Computed values

| Crystal | Symmetry | System | Functional | Remark | Electron effective mass m* [m₀] | experiment |
|---|---|---|---|---|---|---|
| Li2TaNbO6 | No. 146 | +3% uniaxial strain along [0001] | DFT-PBEsol | doubtful | 1.41 | - |
| α-PbO | - | +1.5% biaxial strain in the (001) plane | vdW-DF-cx | - | 0.31 | - |
| Sc3Ga2AlN6 | No. 156 | +3% biaxial strain in the (0001) plane, other dimensions held | DFT-PBE | - | 0.24 | - |
| InGaAl2S6 | No. 8 | - | DFT (LDA) | doubtful | 0.34 | - |
| ordered Mg0.5Hg0.5Se | No. 6 | -0.5% biaxial strain in the (001) plane | DFT-PBEsol | - | 0.07 | - |
| TaNbO5 | No. 8 | -2.25% biaxial strain in the (001) plane | DFT-PBE | - | 0.83 | - |
| AgHgAsS3 | Cc | -1.5% biaxial strain in the (001) plane | DFT (LDA) | - | 1.00 | - |
| TiO2 | No. 152 | +1% uniaxial strain along [0001], other dimensions held | DFT-PBE | doubtful | 1.19 | unstrained TiO2 (anatase, I41/amd): electron mass 1 m_e (single crystal) |